formula & symmetry & case & experiment & functional & remark & result \\
\hline
monoclinic FeCo2 & C2/m & - & - & DFT-PBEsol & - & net magnetization 1.90 μB per atom \\
trigonal TiCrSe2 & P-3m1 & constrained to the TiCrS2 lattice & - & DFT-PBEsol & - & electronic DOS in a window of about ±0.2 eV centered on the Fermi energy 0.764 states/eV per atom; avg. Fermi velocity vF 3.087 10⁵ m/s; spin polarization near the Fermi level -13.17 %; maximum local spin moment 2.573 Bohr magnetons \\
monoclinic CeBrCl2 & Pm & - & - & PET-OMat-S (machine-learned potential) & without LO-TO splitting & top zone-centre optical mode 213 cm-1 \\
Ca2In2O5 & Pmm2 & - & - & DFT (LDA) & - & electron effective mass 0.28 mₑ \\
triclinic SnGeS3Se & P1 & +3% isotropic strain within the (001) plane & - & DFT-r2SCAN & - & computed energy band gap 2.38 eV \\
orthorhombic Nb2CN & Imm2 & under biaxial strain of +3% in the (010) plane, other dimensions fixed & - & DFT-PBE & - & electronic DOS in a window of about ±0.2 eV centered on the Fermi energy 0.564 states/eV per atom; avg. Fermi velocity vF 3.199 10⁵ m/s; energy difference ΔE with respect to the unstrained lattice 40.61 meV atom⁻¹; average in-plane stress (tensile positive) 18.27 GPa \\
tetragonal YSc2InN4 & P4mm & - & - & DFT-PBEsol & - & electron effective mass 0.24 mₑ \\
rock-salt SnTe & Fm-3m & - & band gap 0.18 eV & mBJ & - & computed energy band gap 0.26 eV \\
tetragonal Pb2SnTiO6 & P4mm & - & - & DFT-PBEsol & - & atomic volume 13.2 Å3/atom \\
orthorhombic Sm2S3 & Pnma & - & Sm2S3 (phase not stated): formation enthalpy -1058 kJ/mol (298.15 K) & DFT-r2SCAN & doubtful: it includes the strain energy of another functional's geometry & ΔEf -2.15 eV atom⁻¹ \\
LiH & Fm-3m & - & electronic permittivity 3.6 (NaCl type, infrared reflectivity oscillator fit) & DFT (LDA) & - & mean electronic dielectric constant ε∞ 5.007 \\
orthorhombic KYCoO3 & Imm2 & - & - & DFT-PBEsol & - & density 5.136 g/cm³; mean distance to the closest neighbouring atom 2.022 Å; unit-cell parameter a 3.440 Å; b-axis length 3.727 Å; unit cell dimension c 11.85 Å; average distance from the Co site to its 4 nearest neighbors 1.884 Å \\
orthorhombic YGe3 & Cmcm & -1% isotropic strain within the (001) plane & - & PET-MAD-S 1.6 (machine-learned potential) & - & atomic volume 20.3 Å3/atom \\
trigonal InGa2N2As & P3m1 & under biaxial strain of -3% in the (11-20) plane, other dimensions fixed & - & DFT-PBEsol & - & mean distance to the closest neighbouring atom 2.050 Å; shortest In–X distance (X in the first shell) 2.126 Å; maximum first-shell bond length around indium 2.141 Å \\
GeSi3 & Cm & - & - & PBE0 & - & computed energy band gap 1.60 eV \\
orthorhombic MgCuPCl & Pmm2 & - & - & DFT-PBEsol & - & electronic DOS in a window of about ±0.2 eV centered on the Fermi energy 0.258 states/eV per atom; avg. Fermi velocity vF 4.737 10⁵ m/s \\